First-principles data

Crystal, Symmetry, Functional, n∞ (PBEsol), Lowest momentum-conserving phonon energy for the band-edge transition [meV]
zinc-blende GeSi, F-43m, PBEsol, 4.16, 12.2